[PBEsol on rescaled r2SCAN geometries] rhodium (Fm3̄m, #225), brittle cleavage along a (111) sheet of Zn solutes occupying Rh lattice sites, 1 Zn per 4 primitive in-plane unit cells (planar density 4.0 × 10¹⁴ cm⁻²), electrically neutral cell, fracture plane between layers initially 2.19 Å apart (remark: the same calculation in r2SCAN missed its lab check; may be of another magnetic state): relaxed ΔW_sep per Zn atom (bulk-to-surface E_seg, negative if embrittling) = -0.44 eV, relaxed (W_sep − W_sep,pure)/W_sep,pure = -5.9 %